Computed values

| Compound | Space group | System | lab value | Theory | Remark | Result |
|---|---|---|---|---|---|---|
| cubic LiVPtZn | F$\bar{4}$3m | - | - | optB88-vdW | - | polycrystalline longitudinal sound velocity 4.797 km/s; v$_{t}$ (polycrystal) 2.499 km/s; Debye temperature (elastic) 347.9 K |
| Zr2Ti2CrN5 | Cm | spins up-up-down | - | r2SCAN-L | - | magnetic moment per atom 0.07 μB/atom |
| rhombohedral Hf$_{3}$MoSe$_{6}$ | R$\bar{3}$ | - | - | DFT (r2SCAN) | - | density of states within about 0.2 eV of the Fermi energy 0.427 states/eV per atom; spin polarisation of the electronic states near the Fermi level 2.49 %; maximum site-projected spin moment 1.558 μ_B |
| orthorhombic UH₂O₄ | Cmce | under biaxial strain of +3% in the (100) plane, other dimensions fixed | - | DSH | - | calculated electronic band gap 6.20 eV |
| tetragonal Lu$_{2}$Fe$_{2}$O$_{3}$Se$_{2}$ | I4/mmm | - | - | hybrid DFT (HSE06) | - | maximum site-projected spin moment 3.351 μ_B |
| orthorhombic Ru$_{5}$Ni$_{3}$ | Cmmm | - | - | SevenNet-0 (machine-learned potential) | - | lowest Γ-point phonon frequency excluding acoustic modes (imaginary reported as negative) 42.26 1/cm |
| orthorhombic SrLa$_{3}$Mg$_{4}$ | Cmmm | - | - | DFT (r2SCAN) | - | density of states within about 0.4 eV of the Fermi energy 0.997 states/eV per atom; energy difference ΔE with respect to the P4/mmm ordered configuration -5.248 meV per atom |
| monoclinic HfSnPt$_{2}$Se$_{8}$ | P2/m | -0.75% (001) biaxial strain | - | r2SCAN+rVV10 | - | volume per atom 23.7 Å^3/atom |
| monoclinic C$_{6}$H$_{9}$GaF$_{3}$NO | P2$_{1}$/c | - | - | SevenNet-l3i5+D3(BJ) (machine-learned potential) | - | arithmetic mean of the Voigt and Reuss shear moduli 5.98 GPa; VRH Young's modulus 15.18 GPa; Poisson's ratio (Voigt–Reuss–Hill average) 0.270 |
| orthorhombic Ga$_{2}$In$_{4}$AsSb$_{5}$ | Pmm2 | - | - | B3PW91 | doubtful | calculated electronic band gap 0.37 eV |
| tetragonal VMoCo$_{8}$ | P4/m | - | - | DFT (PBEsol) | - | lowest Γ-point phonon frequency excluding acoustic modes (imaginary reported as negative) 149.4 1/cm |
| monoclinic In$_{3}$Ga$_{3}$Se$_{4}$Te$_{2}$ | Cm | - | - | r2SCAN+D3(BJ) | - | conduction-band effective mass 0.13 m_0 |
| orthorhombic Ti$_{3}$Rh$_{2}$Cu$_{2}$Al | Pmm2 | - | - | MACE-MPA-0 (machine-learned potential) | - | volume per atom 14.7 Å^3/atom |
| tetragonal germanium diselenide | P4$_{1}$2$_{1}$2 | - | GeSe2 (amorphous): optical gap = 2.2 eV (optical absorption) | hybrid DFT (HSE06) | - | calculated electronic band gap 1.99 eV |
| B20 nickel monosilicide | P2$_{1}$3 | +3% shear, axes [001] and [110] | - | DFT (PBEsol) | - | density of states within about 0.2 eV of the Fermi energy 0.332 states/eV per atom; ΔE vs. the undeformed cell 2.427 meV per atom; shear stress 2.162 GPa |
| K2MnCl4Br2 | I4/mmm | - | - | WC | - | maximum site-projected spin moment 2.937 μ_B |